Simulation summary

According to r2SCAN meta-GGA, PdP2 (C2/c) has an atomic volume of 16.9 Å³/atom. According to r²SCAN + SOC, electrons in Sr2Sb2O2S3 (C2/m) has a Seebeck coefficient at 900 K and a carrier concentration of 1e+18 cm⁻³ of -655 uV/K, a Seebeck coefficient at 900 K and a carrier concentration of 1e+19 cm⁻³ of -459 uV/K, a Seebeck coefficient at 900 K and a carrier concentration of 1e+20 cm⁻³ of -266 uV/K and a Seebeck coefficient at 900 K and a carrier concentration of 1e+21 cm⁻³ of -98 uV/K. According to HSE06 + SOC, Ag₂In₂GeSe₆ (Cc) has an undoped electrical conductivity over relaxation time along the best-conducting direction at 900 K of 0.0018 ×10¹⁸ per Ω m s, an undoped σ/τ along the second-best conducting axis at 900 K of 0.0016 ×10¹⁸ per Ω m s and an undoped conductivity-to-relaxation-time ratio in the third most conductive principal direction at 900 K of 0.0015 ×10¹⁸ per Ω m s. According to r²SCAN + SOC, Cs2Ni3S4 (P63/mmc) (remark: The undoped crystal's own electrons and holes change the coefficient by 10 μV/K or more up to 10¹⁹ per cm³ at 900 K, and the second set's often at heavier doping and lower temperature too. Those values, of which some even have their sign reversed, hang on the gap, and on giving electrons and holes the same relaxation time. r2SCAN usually makes a gap too narrow. HSE06 gives these bands a gap of 2.37 eV) has an undoped electrical conductivity over relaxation time at 600 K of 0.00049 ×10¹⁸ per Ω m s and an undoped electrical conductivity over relaxation time at 900 K of 0.026 ×10¹⁸ per Ω m s. According to HSE06 hybrid DFT, the vanadium 2p3/2 core state in zircon-type YVO₄ has an E_B referred to the valence-band maximum (VBM) of 514.00 eV. According to r2SCAN meta-GGA, Ag2FeGeSe4 (Pmn21) has a formation energy from the elements of -0.27 eV atom⁻¹. As measured, Ag2FeGeSe4 (phase not stated) has a formation enthalpy of -228.7 kJ/mol (298 K, first of two phase regions, EMF of galvanic cells). According to r2SCAN meta-GGA, BiTeO4 (C2) (remark: signs depend on the cell's orientation) has a piezoelectric coefficient e14 of 1.35 C m⁻², a piezoelectric coefficient e16 of -2.97 C m⁻², a piezoelectric coefficient e21 of -0.98 C m⁻², a piezoelectric coefficient e22 of -1.31 C m⁻², a piezoelectric coefficient e23 of -0.87 C m⁻² and a piezoelectric coefficient e25 of -0.25 C m⁻². At the r²SCAN + SOC level, conduction electrons in anhydrite (CaSO₄) shows a (S²σ/τ)_max at T = 300 K of 3.0 ×10¹⁰ W/(m K² s), a (S²σ/τ)_max at T = 600 K of 8.3 ×10¹⁰ W/(m K² s) and a (S²σ/τ)_max at T = 900 K of 15 ×10¹⁰ W/(m K² s).